DFT results

crystal; symmetry; theory; remark; result
calcium magnesium silicide (CaMgSi); P4/nmm, #129; r2SCAN; -; "G_Hill 40.27 GPa; VRH Young's modulus 96.09 GPa; stiffness matrix element C11 116.6 GPa; stiffness matrix element C12 8.33 GPa; stiffness matrix element C13 31.64 GPa"
LiNOSi; R3m, #160; SevenNet-l3i5 (machine-learned potential); -; "G_Hill 71.69 GPa; VRH Young's modulus 179.8 GPa; stiffness matrix element C11 333.1 GPa; stiffness matrix element C12 104.9 GPa; stiffness matrix element C13 26.37 GPa; stiffness matrix element C33 187.0 GPa"
Mg3RhGa2; Immm; MACE-MPA-0 (machine-learned potential); doubtful: it relaxed to a cell whose proportions differ from the given one's by over 8%; "G_Hill 29.25 GPa; VRH Young's modulus 76.60 GPa; ν (Hill average) 0.309; vL (polycrystal) 4.713 km s⁻¹; polycrystalline transverse sound velocity 2.477 km s⁻¹; elastic Debye temperature θD 312.9 K"
osmium tetraphosphide (OsP4); C2221, #20; LDA+U; -; "G_Hill 118.8 GPa; VRH Young's modulus 292.1 GPa; ν (Hill average) 0.229; vL (polycrystal) 7.050 km s⁻¹; polycrystalline transverse sound velocity 4.181 km s⁻¹"
CdCu2GeTe4; I-42m, #121; PET-OMAD-S (machine-learned potential); -; "G_Hill 19.07 GPa; VRH Young's modulus 50.84 GPa; stiffness matrix element C11 67.78 GPa; stiffness matrix element C12 43.48 GPa; stiffness matrix element C13 42.88 GPa; stiffness matrix element C33 63.12 GPa"
ordered YSb0.2P0.8; Immm, #71; SevenNet-l3i5 (machine-learned potential); -; "G_Hill 42.19 GPa; VRH Young's modulus 108.1 GPa; ν (Hill average) 0.281; vL (polycrystal) 5.412 km s⁻¹; polycrystalline transverse sound velocity 2.989 km s⁻¹; elastic Debye temperature θD 342.5 K"
Ta2W3Ni; R-3m; MACE-MPA-0 (machine-learned potential); -; "G_Hill 97.48 GPa; VRH Young's modulus 261.9 GPa; stiffness matrix element C11 454.2 GPa; stiffness matrix element C12 245.2 GPa; stiffness matrix element C13 189.9 GPa; stiffness matrix element C33 373.8 GPa"
CaCuF6; R-3, #148; SevenNet-l3i5 (machine-learned potential); -; "G_Hill 10.28 GPa; VRH Young's modulus 25.15 GPa; stiffness matrix element C11 25.38 GPa; stiffness matrix element C12 1.09 GPa; stiffness matrix element C13 14.50 GPa; stiffness matrix element C33 43.22 GPa"
Zr2PtPdGe2; P-6m2; PET-OMAD-S (machine-learned potential); -; "G_Hill 51.43 GPa; VRH Young's modulus 137.9 GPa; stiffness matrix element C11 275.8 GPa; stiffness matrix element C12 137.1 GPa; stiffness matrix element C13 124.4 GPa; stiffness matrix element C33 127.8 GPa"
Pd4Ru2Sc3Zr3; I4/mmm, #139; MACE-MPA-0 (machine-learned potential); -; "G_Hill 40.52 GPa; VRH Young's modulus 110.1 GPa; stiffness matrix element C11 180.6 GPa; stiffness matrix element C12 96.91 GPa; stiffness matrix element C13 112.2 GPa; stiffness matrix element C33 162.7 GPa"
Al3CuRu2W2; P4mm, #99; PET-MAD-S 1.6 (machine-learned potential); -; "G_Hill 66.86 GPa; VRH Young's modulus 177.2 GPa; stiffness matrix element C11 192.8 GPa; stiffness matrix element C12 139.0 GPa; stiffness matrix element C13 156.3 GPa; stiffness matrix element C33 263.8 GPa"
Br6GaRh; C2, #5; rVV10; -; "G_Hill 11.68 GPa; VRH Young's modulus 29.88 GPa; ν (Hill average) 0.280"
Ti2CuPdGa2; P-6m2; PET-OMAD-S (machine-learned potential); -; "G_Hill 53.80 GPa; VRH Young's modulus 142.2 GPa; stiffness matrix element C11 247.5 GPa; stiffness matrix element C12 108.4 GPa; stiffness matrix element C13 85.52 GPa; stiffness matrix element C33 169.1 GPa"
As3BGa3N; Pmm2, #25; PET-OMat-S (machine-learned potential); -; "G_Hill 53.84 GPa; VRH Young's modulus 134.5 GPa; ν (Hill average) 0.249; Vickers hardness predicted by an empirical model 8.130 GPa; vL (polycrystal) 5.489 km s⁻¹; polycrystalline transverse sound velocity 3.172 km s⁻¹"
Ca2O2BrCl; C2/m; HSE06+D3(BJ); -; "G_Hill 13.39 GPa; VRH Young's modulus 35.25 GPa; max. Γ phonon freq. (computed cell) 957.6 cm^-1; mixing enthalpy with respect to C2/m CaOCl and C2/m CaOBr -0.516 meV atom⁻¹; ν (Hill average) 0.317"
CuNi3Pt2; C2/m, #12; SevenNet-0 (machine-learned potential); -; "G_Hill 47.49 GPa; VRH Young's modulus 132.4 GPa; max. Γ phonon freq. (computed cell) 236.5 cm^-1; mixing enthalpy with respect to R-3m NiPt and R-3m NiCu -24.23 meV atom⁻¹; ν (Hill average) 0.394; vL (polycrystal) 4.476 km s⁻¹"